* Zr2Ni12Si7 (P-3), Zn substituting for Si (6-fold site), 1 in 14: WC (remark: doubtful: it includes the strain energy of another functional's geometry) substitution energy E_sub 1.04 eV
* Y-Cu-Al compound YCu3Al2 (Cmcm), lutetium-on-yttrium substitution, on 1 of 4 sublattice sites: PBEsol substitution energy E_sub 0.20 eV
* 6H-ZnS, silicon-on-sulfur substitution (site 1 of 3), on 1 of 24 sublattice sites: r2SCAN+D3(BJ) substitution energy E_sub 4.99 eV
* Cs2TaBrI5 (I4mm), sulfur-on-bromine substitution, on 1 of 4 sublattice sites: LDA (remark: doubtful: it includes the strain energy of another functional's geometry) substitution energy E_sub 0.15 eV
* delafossite AgInO2 (R-3m), Li substituting for Ag, 1 in 7: PBEsol substitution energy E_sub -2.38 eV
* GaVO4 (Cmcm), Ti substituting for V, 1 in 6: HSE06 substitution energy E_sub 1.60 eV
* copper germanide Cu7Ge (Fm-3m), antimony-on-germanium substitution, on 1 of 4 sublattice sites: r2SCAN+SOC (remark: doubtful) substitution energy E_sub 0.59 eV
* silver zinc indium sulfide AgZn3InS5 (P1), magnesium-on-zinc substitution (site 1 of 6), on 1 of 12 sublattice sites: mBEEF (remark: doubtful: it includes the strain energy of another functional's geometry) substitution energy E_sub -1.49 eV
* GeSe2 (I-42d), C substituting for Ge, 1 in 10: optB88-vdW (remark: doubtful: it includes the strain energy of another functional's geometry) substitution energy E_sub 3.22 eV
* Ta3N5 (Cmcm), Ru substituting for Ta (site 2 of 2), 1 in 18: SevenNet-l3i5+D3(BJ) (machine-learned potential) substitution energy E_sub 5.14 eV
* PtSi4P4 (P1), Ge substituting for Si (site 4 of 4), 1 in 16: r2SCAN-L (remark: doubtful: it includes the strain energy of another functional's geometry) substitution energy E_sub 0.35 eV
* cubic diamond (C), substitutional nickel, on 1 of 54 sublattice sites: r2SCAN substitution energy E_sub 7.58 eV
* β-BaV2P4O14, chlorine-on-oxygen substitution (site 5 of 7), on 1 of 28 sublattice sites: HSE06 (remark: doubtful: it includes the strain energy of another functional's geometry) substitution energy E_sub 4.15 eV
* Hf-Zr-Al compound Hf2ZrAl (P4/mmm), lead-on-aluminum substitution, on 1 of 8 sublattice sites: r2SCAN-L (remark: doubtful: it includes the strain energy of another functional's geometry) substitution energy E_sub 0.88 eV
* barium nickel osmium oxide Ba2NiOsO6 (Fm-3m), sulfur-on-oxygen substitution, on 1 of 24 sublattice sites: HSE06 (remark: doubtful: it includes the strain energy of another functional's geometry) substitution energy E_sub 2.17 eV
* A15 V3Au, germanium-on-vanadium substitution, on 1 of 24 sublattice sites: r2SCAN substitution energy E_sub 0.00 eV
* zirconium sulfide ZrS3 (P21/m), silver-on-zirconium substitution, on 1 of 8 sublattice sites: PET-OMat-S+D3(BJ) (machine-learned potential) substitution energy E_sub 6.97 eV
* cubic pyrochlore Ca2Nb2O7, barium-on-niobium substitution, on 1 of 8 sublattice sites: SevenNet-l3i5 (machine-learned potential) substitution energy E_sub 6.75 eV
* hafnium germanide Hf3Ge2 (P4/mbm), molybdenum-on-germanium substitution, on 1 of 12 sublattice sites: r2SCAN substitution energy E_sub 3.06 eV
* L12 AuCu3, gallium-on-copper substitution, on 1 of 24 sublattice sites: PBEsol substitution energy E_sub -0.38 eV
* Zr2S (P63/mmc), Mo substituting for Zr, 1 in 16: PET-OMat-S (machine-learned potential) substitution energy E_sub 1.75 eV
* Co4Al3Ge (Pmmm), Rh substituting for Co (next to 8 Al), 1 in 16: PBEsol substitution energy E_sub -0.72 eV
* HgZn2SSe2 (Imm2), iodine-on-selenium substitution (next to 2 Hg and 2 Zn), on 1 of 10 sublattice sites: HSE06 (remark: doubtful: it includes the strain energy of another functional's geometry) substitution energy E_sub 1.50 eV
* CaTi2O4-type MgAl2O4, zinc-on-magnesium substitution, on 1 of 6 sublattice sites: vdW-DF-cx (remark: doubtful: it includes the strain energy of another functional's geometry) substitution energy E_sub 2.67 eV